Computed values

Compound	Functional	Remark	Result
Si0.56Al0.23B0.21O0.89N0.593 glass	r2SCAN with HSE06's shift	a learned potential made the glass	calculated Tauc bandgap Eg 5.28 eV; index of refraction at 633 nm 1.751
36.2ZnO·29.4SnO2·13In2O3·21.5MgO glass	r2SCAN with HSE06's shift	a learned potential made the glass	index of refraction at 633 nm 2.040
73.7ZnO·21.1WO3·5.3In2O3 glass	r2SCAN with HSE06's shift	a learned potential made the glass	index of refraction at 633 nm 2.035
74.2ZrO2·14.5Nb2O5·11.3Bi2O3 glass	r2SCAN with HSE06's shift	a learned potential made the glass	calculated Tauc bandgap Eg 4.05 eV; index of refraction at 633 nm 2.264
Sb16Te76Se8 glass	r2SCAN with HSE06's shift	a learned potential made the glass	index of refraction at 1550 nm 4.870
Si5B35C14H46 glass (at.%, density 1.789 g/cm³)	r2SCAN with HSE06's shift	a learned potential made the glass; this method failed a lab check: refractive index	index of refraction at 633 nm 2.509
amorphous Si23P7Te50S20	r2SCAN+rVV10	a learned potential made the glass	mass per unit volume 3.997 g/cm^3; E-modulus 16.5 GPa; mean coordination number 2.58; average bond distance 2.444 Å; formation energy per atom (E_form) -0.142 eV/atom
W32Mo18Ti10B40 glass	r2SCAN	a learned potential made the glass	mass per unit volume 11.68 g/cm^3; mean coordination number 11.4; average bond distance 2.583 Å; formation energy per atom (E_form) -0.119 eV/atom
Ge15Te61S24 glass	r2SCAN+rVV10	a learned potential made the glass	mass per unit volume 4.832 g/cm^3; E-modulus 19.4 GPa; mean coordination number 2.41; average bond distance 2.569 Å; formation energy per atom (E_form) -0.0258 eV/atom
Sb29Se36S35 glass	r2SCAN+rVV10	a learned potential made the glass	mass per unit volume 4.323 g/cm^3; E-modulus 18.7 GPa; average bond distance 2.497 Å; formation energy per atom (E_form) -0.101 eV/atom
amorphous Ge15Te51S34	r2SCAN with HSE06's shift	a learned potential made the glass	index of refraction at 1550 nm 3.473
glassy Ca70Ti20B10 (at.%)	r2SCAN	a learned potential made the glass	mass per unit volume 1.867 g/cm^3; mean coordination number 11.9; average bond distance 3.571 Å; formation energy per atom (E_form) 0.102 eV/atom
Si10C81O9 glass (density 2.781 g/cm³)	r2SCAN+rVV10	a learned potential made the glass	E-modulus 340 GPa; mean coordination number 3.26; average bond distance 1.543 Å; formation energy per atom (E_form) 0.128 eV/atom; p 5.4 GPa
Ge31Si19Te19S31 glass	r2SCAN	a learned potential made the glass	εs 12.5
Si0.71B0.13Al0.08Y0.08O0.928N0.618 glass	r2SCAN with HSE06's shift	a learned potential made the glass	calculated Tauc bandgap Eg 4.98 eV; index of refraction at 633 nm 1.733
amorphous La95Hf5 oxynitride with 15% N	r2SCAN with HSE06's shift	a learned potential made the glass	calculated Tauc bandgap Eg 3.22 eV; index of refraction at 633 nm 2.194